DFT results

With r2SCAN, we obtain for triclinic Cs<sub>2</sub>O<sub>13</sub>P<sub>4</sub>Sn (P-1) an E<sub>form</sub> of -2.4 eV per atom.